## Ru(0001), with a full layer of H in fcc hollows, surface Ru atom (bonded to 3 H and 9 Ru, and to C of the adsorbate; 0.7 Å above the adsorbate-free surface's top heavy atom) beside intact adsorbed 1,3-dimethylimidazol-2-ylidene, coverage 0.99 per nm²
r²SCAN ΔSCF on r²SCAN+rVV10 geometries results
remark: its lab check passed, but had no case like this; at best metastable, as a reacted form is lower
Ru 3d5/2 BE (vs. E_F, one-point calibration to experiment): 279.98 eV
ΔBE(Ru 3d5/2) vs. the substrate peak: -0.01 eV
ΔBE_initial(Ru 3d5/2) vs. substrate peak: -0.18 eV
final-state (screening) contribution to the Ru 3d5/2 binding energy shift from the substrate line: 0.17 eV

## clean RuAl(110) slab, surface Ru atom (bonded to 6 Al and 4 Ru, and to C of the adsorbate; 0.1 Å above the adsorbate-free surface's top heavy atom) beside intact adsorbed CO, adsorbed at an areal density of 1.00/nm²
PBEsol ΔSCF on r²SCAN+rVV10 geometries results
remark: its lab check passed, but had no case like this; its calibration, in a metal, may not carry over
Ru 3d5/2 BE (vs. E_F, one-point calibration to experiment): 279.20 eV